| Formula | Symmetry | Case | Functional | Remark | Result |
|---|---|---|---|---|---|
| Au2K3CsSb2 | Pm | neutral antisite Au on the K sublattice (site 3 of 3), 32-site supercell, all Δμ = 0 relative to the elemental phases | DFT-HSE06 | doubtful: it includes the strain energy of another functional's geometry | E_f 0.56 eV |
| ordered Ga0.375Al0.625As | Pm | substitutional Cd on the Al site (site 2 of 5), 1/10 substitution | MS-PBEl | doubtful: it includes the strain energy of another functional's geometry | substitution energy 1.75 eV |